First-principles data

compound; space group; method; result
YPdF5; No. 2; DFT (r2SCAN); static dielectric constant κ 6.5
Cu2CdSiTeS3; No. 8; DFT (r2SCAN); "maximum longitudinal piezoelectric stress coefficient 0.36 C/m²; largest longitudinal piezoelectric charge coefficient 5.3 pC/N; max. shear d coefficient 7.9 pC/N; hydrostatic piezoelectric strain coefficient (magnitude) 1.3 pC/N; longitudinal piezoelectric g constant maximised over direction 57.5 mV m/N; highest thickness coupling coefficient k_t² 1.1 %"
La2Mo2O7; No. 88; r²SCAN+U; "one-dimensional rms displacement of La atoms at 298 K 0.079 angstrom; one-dimensional rms displacement of Mo atoms at 298 K 0.056 angstrom; one-dimensional rms displacement of O atoms at 298 K 0.078 angstrom"
NbP (niobium phosphide); No. 109; DFT (r2SCAN); "average phonon wavenumber 273 cm⁻¹; Θ_D from the first moment of the phonon DOS 524 K; widest phononic band gap 31 cm⁻¹; ZPE 50.8 meV/atom; heat capacity per unit mass at constant volume and 298 K 0.346 J/g·K"